## bixbyite In2O3 (space group Ia-3), N on O's site next to Ti on In's site, charge +1, spin 1/2, on the In site with 6 O at a mean 2.19 Å, about C1 symmetry
DD-PBE0 on HSE06 geometries results
remark: this charge is never the stable one
integrated spin density summed over all In sites: 0.00 electrons
integrated spin density summed over all N sites: 0.82 electrons
integrated spin density summed over all O sites: 0.21 electrons
integrated spin density summed over all Ti sites: -0.03 electrons

## InP, Mg_{In}-P_{In}, spin-1/2 center with charge 0 and roughly C1 symmetry
PBEsol on HSE06 geometries results
integrated spin density summed over all In sites: 0.17 electrons
integrated spin density summed over all Mg sites: 0.00 electrons
integrated spin density summed over all P sites: 0.82 electrons